Relaxed structures from a DFT study of Be on In's site next to Si on In's site in InP (F-43m)

They can include metastable forms and reference structures, such as a clean host or a free molecule. Learned potentials proposed many of the starting structures, and made any amorphous part.

A periodic cell (BeIn126P128Si), relaxed in HSE06:
256
Lattice="-11.8044 11.8044 11.8044 11.8044 -11.8044 11.8044 11.8044 11.8044 -11.8044" pbc="T T T"
In 11.83 8.938 -8.921
In 8.944 11.821 -8.945
P 7.376 7.378 -7.377
P 13.263 7.42 -7.414
P 10.332 10.334 -7.389
In 11.805 5.929 -5.923
In 8.861 8.861 -5.913
In 5.931 11.807 -5.933
In 8.859 14.745 -5.927
P 13.277 4.441 -4.44
P 4.422 7.37 -4.423
P 10.322 7.377 -4.427
P 7.378 10.329 -4.43
P 4.44 13.277 -4.441
In 11.806 2.96 -2.959
In 8.841 5.894 -2.956
In 14.768 5.894 -2.953
In 5.901 8.85 -2.955
In 11.805 8.855 -2.955
In 2.96 11.802 -2.961
In 8.844 11.815 -2.954
In 5.881 14.781 -2.957
In 2.947 5.889 -2.944
P 7.376 1.476 -1.474
P 13.277 1.481 -1.477
P 4.388 4.389 -1.458
P 10.326 4.428 -1.478
P 16.25 4.409 -1.48
P 1.478 7.378 -1.47
P 7.362 7.363 -1.474
P 13.285 7.373 -1.48
P 4.428 10.327 -1.475
P 10.32 10.33 -1.478
P 1.479 13.275 -1.478
P 7.361 13.297 -1.478
P 4.383 16.277 -1.489
P 1.307 1.313 -1.303
In 5.897 0.007 0.007
In 11.803 0.01 0.009
In 2.879 2.879 -0.016
In 14.763 2.946 0
In 8.851 2.956 0.004
In 0.001 5.893 0.001
In 5.881 5.879 0.002
In 11.806 5.902 -0.005
In 2.959 8.849 0.008
In 8.843 8.848 -0.007
In 5.897 11.81 -0.001
In 2.941 14.769 -0.008
P 1.307 -1.302 1.312
P 22.314 1.261 1.261
P 1.463 16.278 1.433
P 4.349 19.232 1.42
P 7.376 -1.473 1.476
P 13.277 -1.477 1.481
P 4.417 1.476 1.476
P 10.331 1.495 1.494
P 16.245 1.467 1.467
P 1.472 4.412 1.472
P 7.381 4.432 1.488
P 13.281 4.428 1.477
P 19.228 4.376 1.451
P -1.477 7.375 1.475
P 4.438 7.375 1.493
P 10.327 7.377 1.472
P 1.479 10.329 1.478
P 7.376 10.329 1.476
P -1.48 13.279 1.479
P 4.42 13.292 1.47
P 7.354 16.252 1.466
P -1.472 19.202 1.482
In -0.021 2.846 2.845
In 2.879 -0.016 2.879
In 14.763 0 2.946
In 5.894 2.949 2.948
In 17.731 2.94 2.94
In 2.946 5.888 2.946
In 14.765 5.896 2.949
In -0.002 8.85 2.949
In 11.803 8.855 2.939
In 8.847 11.811 2.949
In -0.002 14.782 2.928
In 5.896 14.765 2.949
In -2.95 17.716 2.949
In 2.938 17.734 2.938
In 11.806 -2.959 2.96
In 8.851 0.004 2.955
In 11.804 2.98 2.98
In 8.857 5.912 2.964
In 5.922 8.851 2.975
In -2.964 11.806 2.963
In 2.955 11.808 2.953
P 13.277 -4.44 4.441
P 4.388 -1.458 4.388
P 10.326 -1.478 4.427
P 16.25 -1.48 4.409
P 1.472 1.472 4.412
P 7.381 1.488 4.432
P 13.281 1.477 4.427
P 19.228 1.452 4.376
P -1.457 4.37 4.369
P 4.436 4.433 4.433
P 16.243 4.418 4.418
P -4.42 7.368 4.42
P 1.475 7.372 4.422
P 13.279 7.383 4.423
P -1.476 10.33 4.426
P 4.435 10.332 4.437
P 10.332 10.329 4.423
P 1.474 13.298 4.411
P 7.375 13.286 4.427
P -1.479 16.236 4.425
P 4.414 16.247 4.412
P 10.341 4.481 4.48
P 7.422 7.394 4.476
In 11.805 -5.923 5.928
In 8.841 -2.956 5.894
In 14.768 -2.953 5.893
In 2.947 -2.943 5.889
In 0.001 0.001 5.892
In 5.881 0.002 5.878
In 11.806 -0.005 5.902
In 2.946 2.947 5.888
In 14.765 2.949 5.896
In 8.857 2.964 5.911
In -5.895 5.896 5.895
In -0.005 5.866 5.866
In 5.91 5.911 5.91
In -2.949 8.848 5.9
In 2.947 8.851 5.9
In -5.935 11.8 5.935
In 0 11.815 5.892
In 5.913 11.809 5.917
In -2.959 14.756 5.903
In 2.952 14.764 5.897
In 5.898 17.708 5.898
In 11.832 5.963 5.963
In 14.711 8.83 5.954
In 8.891 8.896 5.956
In 11.77 11.77 5.955
P 7.376 -7.377 7.378
P 13.263 -7.414 7.419
P 4.422 -4.422 7.37
P 10.322 -4.427 7.377
P 1.478 -1.47 7.377
P 7.363 -1.473 7.363
P 13.285 -1.48 7.373
P -1.477 1.475 7.374
P 4.438 1.493 7.375
P 10.327 1.472 7.377
P -4.42 4.42 7.367
P 1.475 4.423 7.371
P 13.279 4.424 7.383
P 7.422 4.476 7.394
P -7.368 7.381 7.38
P -1.469 7.359 7.359
P 4.427 7.382 7.381
P -4.424 10.328 7.379
P 1.471 10.332 7.372
P 7.398 10.344 7.414
P -1.475 13.283 7.375
P 4.427 13.284 7.379
P -4.451 16.212 7.385
P 13.139 10.195 7.538
P 10.475 7.558 7.558
In 2.959 0.008 8.849
In 8.843 -0.006 8.848
In -0.002 2.949 8.849
In -2.949 5.9 8.847
In 14.711 5.955 8.829
In -0.002 8.845 8.845
In 11.83 -8.921 8.938
In 8.861 -5.913 8.861
In 5.902 -2.955 8.85
In 11.805 -2.954 8.855
In 11.803 2.939 8.855
In 5.922 2.976 8.851
In 2.947 5.901 8.851
In 8.891 5.957 8.895
In -5.897 8.862 8.862
In 5.9 8.858 8.857
Si 11.796 8.914 8.914
In 8.961 11.742 8.891
In -2.949 11.807 8.856
In 2.948 11.805 8.852
In -5.941 14.73 8.861
In 5.937 14.725 8.861
In -8.96 11.796 8.97
P 13.139 7.538 10.195
P 10.332 -7.389 10.334
P 7.378 -4.43 10.328
P 4.428 -1.475 10.327
P 10.32 -1.478 10.33
P 1.479 1.479 10.329
P 7.376 1.477 10.328
P -1.476 4.426 10.33
P 4.435 4.437 10.332
P 10.332 4.424 10.329
P -4.424 7.379 10.327
P 1.471 7.372 10.332
P 7.398 7.415 10.344
P -7.378 10.331 10.331
P -1.471 10.33 10.33
P 4.423 10.331 10.33
P 10.625 10.33 10.329
P 7.433 13.235 10.32
In 8.961 8.892 11.742
In 8.944 -8.945 11.82
In 5.931 -5.932 11.807
In 2.96 -2.96 11.801
In 8.844 -2.954 11.815
In -0.003 0.001 11.799
In 5.898 0 11.809
In 11.801 -0.005 11.805
In 8.847 2.949 11.81
In -2.964 2.963 11.805
In 2.955 2.953 11.808
In -5.935 5.936 11.799
In 0 5.892 11.814
In 5.914 5.917 11.809
In 11.77 5.956 11.77
In -2.949 8.856 11.807
In 2.948 8.853 11.805
In -8.96 8.97 11.796
Be -11.747 11.769 11.769
In 5.926 11.796 11.795
P 7.433 10.32 13.234
P 4.44 -4.441 13.277
P 1.479 -1.478 13.274
P 7.361 -1.478 13.297
P -1.48 1.479 13.279
P 4.42 1.47 13.291
P 1.474 4.411 13.297
P 7.375 4.428 13.286
P -1.475 7.375 13.283
P 4.427 7.379 13.284
In 8.859 -5.927 14.745
In -5.941 8.861 14.73
In 5.937 8.861 14.725
In 5.881 -2.956 14.781
In 2.941 -0.007 14.768
In -0.002 2.928 14.782
In 5.896 2.949 14.765
In -2.959 5.904 14.756
In 2.952 5.897 14.764
P -1.479 4.425 16.235
P 4.414 4.412 16.247
P -4.451 7.385 16.211
P 4.383 -1.488 16.277
P 1.463 1.433 16.278
P 7.354 1.467 16.251
In -2.95 2.95 17.715
In 2.938 2.938 17.734
In 5.898 5.898 17.708
P 4.349 1.421 19.232
P -1.472 1.482 19.201

A periodic cell (BeIn126P128Si), relaxed in DD-r2SCAN (10.3% exact exchange):
256
Lattice="-11.784 11.784 11.784 11.784 -11.784 11.784 11.784 11.784 -11.784" pbc="T T T"
In 11.81 8.922 -8.903
In 8.927 11.801 -8.927
P 7.364 7.365 -7.364
P 13.241 7.406 -7.4
P 10.315 10.316 -7.375
In 5.888 5.889 -5.89
In 11.785 5.918 -5.912
In 17.672 5.893 -5.895
In 8.846 8.846 -5.901
In 5.921 11.787 -5.921
In 8.844 14.72 -5.916
P 13.255 4.434 -4.432
P 4.415 7.358 -4.414
P 10.304 7.364 -4.419
P 7.366 10.311 -4.421
P 4.433 13.255 -4.433
In 11.786 2.955 -2.954
In 8.826 5.883 -2.95
In 2.955 11.781 -2.955
In 5.871 14.756 -2.95
In 2.942 5.879 -2.938
In 14.743 5.883 -2.947
In 5.892 8.835 -2.949
In 11.785 8.84 -2.949
In 8.829 11.795 -2.948
P 7.364 1.474 -1.471
P 13.254 1.478 -1.474
P 4.381 4.382 -1.456
P 10.309 4.42 -1.475
P 16.222 4.401 -1.476
P 1.476 7.365 -1.467
P 7.35 7.35 -1.471
P 13.263 7.361 -1.477
P 4.421 10.31 -1.472
P 10.303 10.312 -1.475
P 1.477 13.251 -1.475
P 7.348 13.275 -1.475
P 4.375 16.249 -1.485
P 1.307 1.313 -1.302
In 5.888 0.007 0.008
In 11.783 0.01 0.01
In 2.876 2.875 -0.016
In 14.738 2.941 0.001
In 8.836 2.95 0.004
In 0.002 5.883 0.002
In 5.871 5.869 0.002
In 11.786 5.892 -0.004
In 2.954 8.834 0.009
In 8.828 8.832 -0.006
In -0.003 11.779 0.001
In 5.888 11.789 0
In 2.937 14.743 -0.006
P 1.307 -1.303 1.314
P 22.273 1.261 1.262
P 1.462 16.25 1.431
P 4.342 19.198 1.419
P 7.364 -1.471 1.474
P 13.254 -1.474 1.479
P 4.41 1.473 1.474
P 10.314 1.492 1.493
P 16.217 1.465 1.466
P 1.47 4.404 1.471
P 7.368 4.424 1.485
P 13.259 4.42 1.475
P 19.194 4.369 1.45
P -1.474 7.362 1.473
P 4.432 7.363 1.491
P 10.309 7.365 1.47
P 1.477 10.311 1.477
P 7.363 10.311 1.475
P -1.477 13.256 1.477
P 4.413 13.268 1.468
P -1.469 19.168 1.48
In -0.022 2.842 2.842
In 2.876 -0.017 2.876
In 14.738 0.001 2.942
In 5.884 2.943 2.944
In 17.699 2.936 2.936
In 2.941 5.878 2.942
In 14.739 5.886 2.945
In -0.001 8.835 2.945
In 11.783 8.84 2.934
In 2.951 11.787 2.949
In 8.832 11.79 2.944
In 5.886 14.739 2.945
In -0.001 14.757 2.923
In -2.944 17.685 2.945
In 2.933 17.703 2.934
In 11.786 -2.954 2.956
In 8.836 0.004 2.951
In 11.784 2.975 2.976
In 8.842 5.901 2.958
In 5.912 8.836 2.971
In -2.958 11.786 2.958
P 13.255 -4.432 4.434
P 4.381 -1.456 4.382
P 10.309 -1.475 4.421
P 16.222 -1.477 4.402
P 19.194 1.45 4.37
P 1.47 1.47 4.405
P 7.368 1.485 4.425
P 13.259 1.474 4.421
P -1.455 4.363 4.363
P 4.428 4.425 4.426
P 16.215 4.411 4.411
P -4.413 7.355 4.413
P 1.473 7.359 4.415
P 13.256 7.371 4.417
P -1.473 10.312 4.419
P 4.428 10.314 4.43
P 10.315 10.311 4.416
P -4.442 13.248 4.44
P 1.472 13.275 4.404
P 7.363 13.263 4.421
P -1.476 16.207 4.418
P 4.407 16.219 4.405
P 10.323 4.473 4.473
P 7.41 7.381 4.469
In 11.785 -5.913 5.919
In 8.825 -2.951 5.884
In 2.942 -2.939 5.88
In 14.743 -2.948 5.884
In 0.002 0.002 5.883
In 5.871 0.002 5.869
In 11.786 -0.005 5.892
In 2.941 2.942 5.878
In 14.739 2.944 5.887
In 8.842 2.958 5.902
In -5.885 5.886 5.887
In -0.005 5.856 5.857
In 5.899 5.9 5.9
In -2.943 8.833 5.89
In 2.942 8.836 5.891
In 14.686 8.815 5.945
In 8.876 8.879 5.946
In 11.751 11.75 5.946
In -5.923 11.779 5.925
In 0.001 11.794 5.882
In 5.904 11.789 5.907
In -2.953 14.73 5.894
In 2.947 14.739 5.888
In 11.811 5.953 5.953
P -1.466 7.346 7.347
P 7.364 -7.364 7.366
P 13.241 -7.4 7.407
P 4.415 -4.415 7.358
P 10.304 -4.419 7.365
P 1.476 -1.467 7.366
P 7.35 -1.471 7.351
P 13.263 -1.477 7.361
P -1.474 1.473 7.363
P 4.431 1.491 7.363
P 10.309 1.469 7.365
P -4.413 4.413 7.356
P 1.473 4.415 7.36
P 13.256 4.416 7.371
P 7.41 4.469 7.382
P -7.355 7.368 7.369
P 4.419 7.369 7.369
P -4.415 10.31 7.367
P 1.469 10.315 7.36
P 7.385 10.326 7.402
P -1.472 13.261 7.363
P 4.42 13.261 7.367
P -4.443 16.183 7.372
P 10.457 7.544 7.545
P 13.116 10.178 7.525
In 8.846 -5.902 8.847
In 5.892 -2.95 8.836
In 11.785 -2.949 8.84
In 2.954 0.009 8.834
In 8.828 -0.007 8.833
In -0.001 2.944 8.835
In 11.783 2.934 8.84
In 5.912 2.971 8.836
In -2.943 5.89 8.833
In 2.942 5.89 8.837
In 14.686 5.944 8.816
In -5.887 8.847 8.847
In -0.002 8.83 8.83
In 5.89 8.842 8.843
In -2.943 11.787 8.841
In 2.943 11.785 8.838
In -5.93 14.705 8.846
In 5.928 14.699 8.846
In 11.81 -8.904 8.922
In 8.875 5.946 8.88
Si 11.775 8.898 8.898
In 8.945 11.721 8.877
In -8.943 11.776 8.953
P 13.116 7.525 10.178
P 10.314 -7.375 10.317
P 7.366 -4.422 10.312
P 4.421 -1.472 10.31
P 10.303 -1.476 10.313
P 1.477 1.476 10.312
P 7.363 1.474 10.311
P -1.473 4.418 10.313
P 4.428 4.43 10.315
P 10.315 4.416 10.312
P -4.415 7.366 10.31
P 1.469 7.36 10.315
P 7.385 7.402 10.326
P -7.365 10.313 10.313
P -1.468 10.312 10.313
P 4.416 10.313 10.314
P 10.605 10.309 10.309
P 7.421 13.212 10.303
In 8.945 8.876 11.722
In 8.927 -8.928 11.801
In 5.921 -5.922 11.787
In 2.955 -2.955 11.781
In 8.829 -2.948 11.795
In -0.003 0.001 11.78
In 5.888 0 11.789
In 2.951 2.948 11.788
In 8.832 2.944 11.79
In -2.958 2.958 11.786
In -5.923 5.925 11.78
In 0.001 5.882 11.795
In 5.904 5.907 11.789
In 11.751 5.946 11.75
In -2.943 8.841 11.787
In 2.943 8.837 11.786
In -8.943 8.953 11.777
Be -11.725 11.75 11.751
In 5.915 11.776 11.776
P -4.442 4.439 13.249
P 7.421 10.303 13.212
P 4.433 -4.433 13.255
P 1.477 -1.476 13.252
P 7.348 -1.475 13.275
P -1.477 1.477 13.257
P 4.413 1.468 13.269
P 1.472 4.403 13.276
P 7.363 4.42 13.263
P -1.472 7.362 13.261
P 4.42 7.367 13.262
In 8.844 -5.916 14.721
In 2.937 -0.007 14.743
In 5.886 2.945 14.74
In -2.953 5.893 14.731
In 2.947 5.887 14.739
In -5.93 8.846 14.705
In 5.928 8.846 14.7
In 5.871 -2.951 14.756
In -0.001 2.923 14.757
P 4.375 -1.485 16.249
P -1.476 4.417 16.208
P 4.407 4.405 16.219
P -4.443 7.372 16.184
P 1.462 1.43 16.25
In -2.944 2.945 17.686
In 2.933 2.934 17.704
P 4.342 1.418 19.198
P -1.469 1.48 19.169

A periodic cell (BeIn126P128Si), relaxed in r2SCAN:
256
Lattice="-11.8135 11.8135 11.8135 11.8135 -11.8135 11.8135 11.8135 11.8135 -11.8135" pbc="T T T"
In 8.951 11.831 -8.951
In 11.84 8.945 -8.926
P 7.382 7.384 -7.382
P 13.274 7.426 -7.419
P 10.34 10.342 -7.394
In 5.903 5.903 -5.905
In 11.814 5.934 -5.927
In 17.716 5.908 -5.91
In 8.868 8.868 -5.916
In 5.936 11.816 -5.937
In 8.866 14.757 -5.931
P 13.288 4.445 -4.443
P 4.426 7.376 -4.425
P 10.33 7.383 -4.43
P 7.384 10.337 -4.433
P 4.444 13.288 -4.444
In 11.816 2.963 -2.961
In 8.848 5.898 -2.958
In 14.78 5.898 -2.955
In 5.907 8.857 -2.957
In 11.814 8.862 -2.956
In 2.963 11.81 -2.962
In 8.851 11.825 -2.955
In 5.885 14.793 -2.958
In 2.949 5.894 -2.945
P 7.383 1.477 -1.474
P 13.287 1.482 -1.478
P 4.392 4.392 -1.459
P 10.335 4.431 -1.478
P 16.263 4.412 -1.48
P 1.48 7.384 -1.47
P 7.368 7.369 -1.474
P 13.296 7.379 -1.481
P 4.432 10.335 -1.475
P 10.328 10.338 -1.479
P 1.48 13.284 -1.479
P 7.366 13.308 -1.479
P 4.386 16.29 -1.489
P 1.308 1.313 -1.303
In 5.903 0.007 0.008
In 11.813 0.01 0.011
In 2.882 2.881 -0.016
In 14.775 2.949 0.001
In 8.859 2.958 0.005
In 0.002 5.898 0.002
In 5.886 5.883 0.002
In 11.816 5.907 -0.004
In 2.962 8.856 0.009
In 8.85 8.854 -0.006
In -0.003 11.809 0.001
In 5.903 11.819 0
In 2.944 14.78 -0.007
P 1.308 -1.303 1.314
P 22.332 1.26 1.261
P 1.465 16.291 1.434
P 4.352 19.246 1.422
P 7.383 -1.475 1.478
P 13.287 -1.478 1.483
P 4.421 1.477 1.477
P 10.34 1.496 1.497
P 16.257 1.469 1.469
P 1.473 4.415 1.474
P 7.387 4.435 1.489
P 13.292 4.431 1.479
P 19.243 4.379 1.453
P -1.478 7.38 1.477
P 4.443 7.381 1.495
P 10.335 7.383 1.473
P 1.48 10.337 1.481
P 7.382 10.337 1.478
P -1.481 13.289 1.481
P 4.424 13.302 1.472
P 7.361 16.264 1.468
P -1.473 19.217 1.484
In -0.022 2.847 2.847
In 2.882 -0.017 2.882
In 14.775 0.001 2.949
In 17.744 2.943 2.943
In 2.948 5.892 2.949
In 11.812 8.862 2.942
In -0.001 14.794 2.93
In 2.941 17.748 2.941
In 11.816 -2.962 2.963
In 8.859 0.004 2.958
In 5.899 2.95 2.951
In 11.814 2.983 2.984
In 8.864 5.916 2.966
In 14.776 5.901 2.952
In -0.001 8.857 2.952
In 5.928 8.858 2.979
In -2.966 11.815 2.966
In 2.958 11.817 2.956
In 8.854 11.82 2.952
In 5.901 14.776 2.952
In -2.952 17.729 2.953
P 13.288 -4.444 4.446
P 4.392 -1.459 4.392
P 10.335 -1.479 4.432
P 16.263 -1.481 4.412
P 1.473 1.473 4.416
P 7.387 1.489 4.436
P 13.292 1.478 4.432
P 19.243 1.453 4.38
P -1.458 4.372 4.373
P 4.44 4.436 4.437
P 16.256 4.422 4.423
P -4.423 7.374 4.424
P 1.476 7.377 4.426
P 13.289 7.389 4.428
P -1.477 10.338 4.43
P 4.439 10.34 4.441
P 10.341 10.337 4.427
P 1.476 13.309 4.415
P 7.381 13.296 4.432
P -1.48 16.248 4.429
P 4.418 16.26 4.416
P 10.349 4.485 4.485
P 7.429 7.4 4.481
P -4.453 13.282 4.451
In 11.815 -5.928 5.934
In 8.848 -2.958 5.899
In 14.78 -2.955 5.898
In 2.949 -2.946 5.894
In 0.002 0.001 5.898
In 5.886 0.002 5.883
In 11.816 -0.005 5.907
In 2.948 2.949 5.893
In 8.864 2.966 5.916
In 14.776 2.952 5.901
In -5.9 5.901 5.901
In -0.005 5.87 5.871
In 5.914 5.915 5.915
In -2.95 8.855 5.905
In 2.949 8.858 5.906
In -5.939 11.809 5.941
In 0.001 11.824 5.897
In 5.919 11.818 5.923
In -2.961 14.767 5.909
In 2.955 14.776 5.903
In 11.84 5.969 5.97
In 14.722 8.837 5.96
In 8.898 8.902 5.962
In 11.78 11.779 5.962
P 7.382 -7.383 7.384
P 13.274 -7.419 7.426
P 4.426 -4.426 7.377
P 10.33 -4.43 7.383
P 1.48 -1.471 7.384
P 7.368 -1.475 7.369
P 13.296 -1.481 7.38
P -1.478 1.477 7.381
P 4.443 1.495 7.381
P 10.335 1.473 7.383
P -4.423 4.424 7.374
P 1.476 4.426 7.378
P 13.289 4.427 7.39
P 7.429 4.48 7.4
P -7.373 7.387 7.387
P -1.47 7.364 7.365
P 4.43 7.387 7.388
P -4.426 10.336 7.385
P 1.473 10.34 7.378
P 7.404 10.352 7.421
P -1.476 13.294 7.381
P 4.431 13.295 7.386
P -4.454 16.224 7.391
P 13.148 10.203 7.546
P 10.485 7.566 7.567
In 14.722 5.96 8.838
In 11.84 -8.927 8.945
In 8.868 -5.917 8.869
In 5.907 -2.957 8.858
In 11.814 -2.957 8.863
In 2.962 0.009 8.856
In 8.85 -0.007 8.855
In 11.812 2.941 8.862
In -0.001 2.952 8.857
In 5.928 2.978 8.859
In -2.95 5.904 8.855
In 2.949 5.905 8.858
In 8.898 5.962 8.902
In -5.901 8.869 8.869
In -0.002 8.852 8.852
In 5.905 8.865 8.865
Si 11.805 8.922 8.923
In -2.95 11.817 8.864
In 2.95 11.815 8.86
In 8.969 11.751 8.9
In -5.945 14.741 8.868
In 5.943 14.736 8.868
In -8.966 11.806 8.977
P 13.148 7.545 10.203
P 10.34 -7.394 10.343
P 7.384 -4.433 10.338
P 4.432 -1.476 10.336
P 10.328 -1.479 10.339
P 1.48 1.48 10.337
P 7.382 1.478 10.337
P -1.477 4.429 10.339
P 4.439 4.441 10.34
P 10.341 4.427 10.337
P -4.426 7.385 10.336
P 1.473 7.378 10.341
P -7.383 10.339 10.339
P -1.471 10.338 10.339
P 4.427 10.339 10.339
P 10.636 10.337 10.338
P 7.44 13.245 10.329
P 7.404 7.421 10.353
In 8.951 -8.951 11.831
In 5.936 -5.937 11.817
In 2.963 -2.963 11.811
In 8.851 -2.956 11.825
In -0.003 0.001 11.809
In 5.903 0 11.819
In -2.966 2.965 11.816
In 2.958 2.956 11.817
In 8.854 2.951 11.82
In -5.939 5.94 11.809
In 0.001 5.896 11.825
In 5.919 5.922 11.819
In 11.78 5.961 11.779
In -2.95 8.863 11.817
In 2.95 8.859 11.815
In 8.969 8.899 11.751
In -8.966 8.976 11.806
Be -11.755 11.778 11.779
In 5.93 11.805 11.805
P 7.44 10.329 13.245
P 4.444 -4.444 13.288
P 1.48 -1.479 13.285
P 7.366 -1.479 13.309
P -1.481 1.48 13.29
P 4.424 1.472 13.302
P 1.476 4.414 13.309
P 7.381 4.431 13.297
P -1.476 7.381 13.294
P 4.431 7.385 13.295
In -5.945 8.868 14.742
In 5.943 8.868 14.736
In 8.866 -5.931 14.758
In 5.885 -2.958 14.794
In 2.944 -0.007 14.78
In -0.001 2.93 14.794
In 5.901 2.952 14.777
In -2.961 5.908 14.768
In 2.955 5.902 14.776
P -1.48 4.428 16.249
P -4.454 7.391 16.224
P 4.386 -1.489 16.291
P 1.465 1.434 16.291
P 4.418 4.416 16.26
In 2.941 2.941 17.748
In -2.952 2.952 17.73
P 4.352 1.422 19.247
P -1.473 1.484 19.217
